Computed values

InN2Y (space group P3m1) was studied in DFT-PBEsol, where its second-order elastic constant C33 equals 103.8 GPa, its second-order elastic constant C44 equals 43.36 GPa, its Poisson's ratio ν_H in the Hill approximation equals 0.360, its longitudinal wave velocity of the polycrystalline aggregate equals 5.246 km s⁻¹, its transverse acoustic velocity v_T in polycrystalline form equals 2.452 km s⁻¹ and its Debye characteristic temperature from elastic data equals 321.0 K.